| compound | space group | case | functional | remark | result |
|---|---|---|---|---|---|
| C4GePb3 | No. 160 | - | DFT (PBEsol) | - | density of electronic states g(E) within roughly 0.2 eV on either side of the Fermi level 0.165 states/eV per atom |
| CrH2Sc | No. 47 | -1% uniaxial strain along [001] | r2SCAN meta-GGA | - | density of electronic states g(E) within roughly 0.2 eV on either side of the Fermi level 0.283 states/eV per atom; mean Fermi speed 3.642 10⁵ m/s; spin polarization near the Fermi level -8.58 %; maximum atom-resolved spin moment 2.853 μB |
| Hf3MoN2 | No. 44 | - | r2SCAN meta-GGA | - | density of electronic states g(E) within roughly 0.2 eV on either side of the Fermi level 0.465 states/eV per atom |
| BiCo2CuO4 | No. 12 | at 10 GPa | DFT-LDA | doubtful | density of electronic states g(E) within roughly 0.2 eV on either side of the Fermi level 0.319 states/eV per atom |
| CN2Zr3 | No. 164 | +1.5% biaxial strain in the (11-20) plane | r2SCAN meta-GGA | - | density of electronic states g(E) within roughly 0.2 eV on either side of the Fermi level 0.300 states/eV per atom |
| N3Nb2Ta | No. 164 | - | DFT-LDA | - | density of electronic states g(E) within roughly 0.2 eV on either side of the Fermi level 0.458 states/eV per atom |
| MoN | No. 194 | +1.6% biaxial strain in the (0001) plane | r2SCAN meta-GGA | - | density of electronic states g(E) within roughly 0.2 eV on either side of the Fermi level 0.380 states/eV per atom; total energy per atom referenced to zero strain 11.02 meV atom⁻¹; avg. in-plane stress (+ = tension) 10.79 GPa |
| NiZn3 | No. 221 | on the lattice of NiPt3 | DFT (PBE) | - | density of electronic states g(E) within roughly 0.2 eV on either side of the Fermi level 0.387 states/eV per atom; mean Fermi speed 8.795 10⁵ m/s; maximum atom-resolved spin moment 0.000 μB |